Calculated properties

We ran RPBE//r2SCAN+rVV10 on the reaction Ru(EtCp)2 → C14H17Ru* + H* (by C-H scission, with the H going to the surface's O; Ru(EtCp)2 = bis(ethylcyclopentadienyl)ruthenium) on Ru(0001), with a quarter layer of O in hcp hollows (2×2) (1.01 nm² cell) (remark: not checked against measurements) and found that its reaction energy to the adsorbed products relative to the separated reactants (annealed surface) is 1.00 eV.
When the surface reaction SiHF₂_ads → SiHF_ads + F_ads on single-crystal Mo(110) is calculated with optB88-vdW//rev-vdW-DF2 (remark: not checked against measurements), the ΔE of reaction with adsorbates at infinite separation is -0.10 eV.
We ran r2SCAN+rVV10 on the reaction O-AlEt2* + NH2 → O-AlEt(CH2CH2)* + NH3 (hydrogen abstraction by a radical; following O-H* + AlEt3 → O-AlEt2* + C2H6; the grafted Al is bonded to one O and one OH of the surface) on hydroxylated α-cristobalite SiO₂(101) (single silanols, 4.9 OH/nm²) (cell area 1.63 nm²) (remark: not checked against measurements) and found that its energy of reaction ΔE_r (reactants and products both separated) is -0.56 eV, its net energy change for adsorption plus surface reaction, starting from separated reactants and excluding product desorption is -1.31 eV and its ΔE_des (gaseous product) is 0.75 eV.